At the GGA-PBEsol level, a neutral Nb vacancy (next to 2 Ge and 12 Nb) in Nb8Ge (#69) (calculated in a cell of 36 atoms) shows a mean density of states in a window of roughly ±0.4 eV centred on EF of 0.979 states/eV per atom.

According to AM05, a neutral Si vacancy in SrPd4Si (#51) (calculated in a cell of 24 atoms) has a mean density of states in a window of roughly ±0.4 eV centred on EF of 0.464 states/eV per atom.

According to r2SCAN+SOC, Nb substituting for Ta (next to 3 Mo and 11 Ta) in Ta6Mo (#166) (1-in-24 replacement) has a mean density of states in a window of roughly ±0.4 eV centred on EF of 1.134 states/eV per atom.

According to r2SCAN meta-GGA, a neutral Mn vacancy (site 1 of 5) in TiMn3 (#156) (calculated in a cell of 36 atoms) (remark: doubtful) has a mean density of states in a window of roughly ±0.4 eV centred on EF of 0.960 states/eV per atom, a spin polarisation near the Fermi level of 6.70 %, a total spin magnetic moment of the cell of 13.76 Bohr magnetons and a largest local spin magnetic moment μ_spin of 3.437 Bohr magnetons.

According to MS2, Ti5Mo3Al4N4 (#156) has a mean density of states in a window of roughly ±0.4 eV centred on EF of 0.534 states/eV per atom.

At the BEEF-vdW level, neutral W on the Nb site (site 4 of 6) in Nb14WRh (#65) (calculated in a cell of 32 atoms) shows a mean density of states in a window of roughly ±0.4 eV centred on EF of 1.068 states/eV per atom.

According to TM, a neutral In vacancy (site 4 of 4) in CaLa2In9 (#123) (calculated in a cell of 24 atoms) has a mean density of states in a window of roughly ±0.4 eV centred on EF of 0.530 states/eV per atom.

According to optB88-vdW, Sc4PSe2S (#10) has a mean density of states in a window of roughly ±0.4 eV centred on EF of 0.478 states/eV per atom.

According to HSE06 hybrid DFT, a neutral O vacancy (site 4 of 8) in W3MoO8 (Cm) (36-atom cell) has a mean density of states in a window of roughly ±0.4 eV centred on EF of 0.140 states/eV per atom.

At the r2SCAN+D3(BJ)-ATM level, Ag substituting for Nb (12-fold site) in Nb3B4 (#12) (1-in-15 replacement) shows a mean density of states in a window of roughly ±0.4 eV centred on EF of 0.229 states/eV per atom.

According to r2SCAN+SOC, neutral Al on the Zr site (14-fold site) in ordered ZrPdAgIn0.5Al0.5 (#115) (calculated in a cell of 32 atoms) has a mean density of states in a window of roughly ±0.4 eV centred on EF of 0.428 states/eV per atom.

At the r2SCAN+SOC level, Ti substituting for Sc in ScIrAu2 (#123) (1-in-8 replacement) shows a mean density of states in a window of roughly ±0.4 eV centred on EF of 0.264 states/eV per atom.

At the r2SCAN+D3(BJ)-ATM level, a neutral Au-on-In antisite (site 5 of 6) in AgIn6Au5Sn3 (P1) (30-atom cell) shows a mean density of states in a window of roughly ±0.4 eV centred on EF of 0.336 states/eV per atom.

At the rVV10 level, Cl substituting for Se (site 2 of 2) in NbW3S6Se2 (#156) (1-in-8 replacement) shows a mean density of states in a window of roughly ±0.4 eV centred on EF of 0.307 states/eV per atom.

According to SOGGA, the neutral N interstitial in Ru2PtAl3 (#65) (calculated in a cell of 24 atoms) has a mean density of states in a window of roughly ±0.4 eV centred on EF of 0.172 states/eV per atom.

According to DFT-LDA, a 2D sheet of Ge9S9AsSe8 (distant dopant pair) has a mean density of states in a window of roughly ±0.4 eV centred on EF of 0.071 states/eV per atom.

According to HSE12, a neutral Y-on-Zn antisite in Y8IrZn2 (P-1) (33-atom cell) has a mean density of states in a window of roughly ±0.4 eV centred on EF of 0.559 states/eV per atom.

According to HSEsol, a neutral Mo vacancy (site 4 of 4) in TaMo4N5 (#38) (calculated in a cell of 50 atoms) has a mean density of states in a window of roughly ±0.4 eV centred on EF of 0.350 states/eV per atom.

According to HSE06 hybrid DFT, Mg substituting for W in WAl5 (P6322) (1 in 8) has a mean density of states in a window of roughly ±0.4 eV centred on EF of 0.213 states/eV per atom.

According to OFR2, a neutral Pt vacancy (next to 5 Ni and 7 Pt) in Pt7Ni5 (#10) (calculated in a cell of 24 atoms) has a mean density of states in a window of roughly ±0.4 eV centred on EF of 1.358 states/eV per atom, a spin polarisation near the Fermi level of -39.80 %, a total spin magnetic moment of the cell of 11.86 Bohr magnetons and a largest local spin magnetic moment μ_spin of 0.871 Bohr magnetons.

According to HSE06 hybrid DFT, Pt substituting for Ir in MgIrP (#14) (1-in-8 replacement) has a mean density of states in a window of roughly ±0.4 eV centred on EF of 0.160 states/eV per atom.

According to r2SCAN meta-GGA, Mn substituting for Co in IrCo2Ni (#123) (x_Mn = 25%) has a mean density of states in a window of roughly ±0.4 eV centred on EF of 0.930 states/eV per atom, a spin polarisation near the Fermi level of -16.52 %, a total spin magnetic moment of the cell of 11.66 Bohr magnetons and a largest local spin magnetic moment μ_spin of 3.505 Bohr magnetons.

According to r2SCAN meta-GGA, Ba substituting for Sr in Sr3Pt4Zn4 (#217) (x_Ba = 16.7%) has a mean density of states in a window of roughly ±0.4 eV centred on EF of 0.346 states/eV per atom.

At the r2SCAN+rVV10 level, hcp Ag (#194) shows a mean density of states in a window of roughly ±0.4 eV centred on EF of 0.263 states/eV per atom.

At the HSE06 hybrid DFT level, a neutral Nb vacancy (next to 9 Co, 3 Cu, 3 Nb and 1 Ti) in TiNb3Co7Cu (#8) (calculated in a cell of 36 atoms) shows a mean density of states in a window of roughly ±0.4 eV centred on EF of 0.755 states/eV per atom.

At the DFT-LDA level, Bi substituting for Sb in YGa2Sb (#123) (1-in-8 replacement) shows a mean density of states in a window of roughly ±0.4 eV centred on EF of 0.378 states/eV per atom.

According to rVV10, a neutral S vacancy (site 3 of 7) in W3VS7Se (Pm) (24-atom cell) has a mean density of states in a window of roughly ±0.4 eV centred on EF of 0.308 states/eV per atom, a spin polarisation near the Fermi level of -6.59 %, a total spin magnetic moment of the cell of 1.096 Bohr magnetons and a largest local spin magnetic moment μ_spin of 0.532 Bohr magnetons.

According to DFT-LDA, cubic inverse perovskite Ba3SnN has a mean density of states in a window of roughly ±0.4 eV centred on EF of 1.145 states/eV per atom.

According to r2SCAN+rVV10, a neutral Se vacancy (next to 3 Ti) in TiMo3Se2Te6 (#156) (calculated in a cell of 36 atoms) (remark: doubtful: a reported test of magnetic order or of stability may not show what is said of it) has a mean density of states in a window of roughly ±0.4 eV centred on EF of 0.159 states/eV per atom.

According to r2SCAN+rVV10, ordered Sn0.125Ge0.25Si0.625 (#156) has a mean density of states in a window of roughly ±0.4 eV centred on EF of 0.100 states/eV per atom.

At the r2SCAN+D3(BJ)-ATM+SOC level, Ag2In (P-6m2) (remark: doubtful) shows a mean density of states in a window of roughly ±0.4 eV centred on EF of 0.245 states/eV per atom.

According to r2SCAN+SOC, a neutral Au vacancy (8-fold site) in Ca4RhAu3 (#166) (calculated in a cell of 32 atoms) has a mean density of states in a window of roughly ±0.4 eV centred on EF of 0.460 states/eV per atom.